First-principles data

Calculations on a sheet of CdI2-type MgI2 (P-3m1) (2 layers) with HSE06@PBE yield a computed band gap of 4.6 eV.
With HSE06@PBE, we obtain for a scheelite ZrGeO4(001) slab (thickness t = 10.5 Å) a computed band gap of 5.9 eV.
With PBE+D3(BJ), we obtain for an ultrathin sheet of BiSbSe3 (R3m) (N = 2 layers) a computed band gap of 0.4 eV.
With hybrid DFT (HSE06), we obtain for Ge2TeSe (R3m) a computed band gap of 0.6 eV.
Calculations on the (001) surface of β-PtI2 (P21/c) (6.8 Å film) with HSE06@PBE yield a computed band gap of 0.8 eV.
Calculations on In6Ga2Te7S (Amm2) with hybrid DFT (HSE06) yield a computed band gap of 0.4 eV.
With HSEsol, we obtain for In3Ga2P3As2 (R3m) a computed band gap of 0.8 eV.
Calculations on the (11-20) surface of Mg3P2 (P-3m1) (6.2 Å film) with PBE0@PBE yield a computed band gap of 2.0 eV. When bulk Mg3P2 (Ia-3) is measured, the band gap is 1.6 eV (approximate value).
With SCAN, we obtain for In4Ga2PAs5 (Cm) a computed band gap of 0.2 eV.
Calculations on Ta3Ge2Si4 (C222) with DFT-PBE yield a computed band gap of 0.0 eV.
Calculations on a Mg2CdZnO4(110) slab (P4mm) (thickness t = 11.0 Å) with PBE0@PBE yield a computed band gap of 3.2 eV.
With HSE06@PBE, we obtain for a B1 SrO(001) slab (thickness t = 13.0 Å) a computed band gap of 3.8 eV. When bulk SrO (Fm-3m) is measured, the band gap is 5.8 eV.